LuIrSn (P-62m): calculated and measured properties

Lattice constant a
- calculated, r²SCAN: 7.471 Å
- experiment: 7.45 Å (Fe2P type)

Lattice constant c
- calculated, r²SCAN: 3.759 Å
- experiment: 3.75 Å (Fe2P type)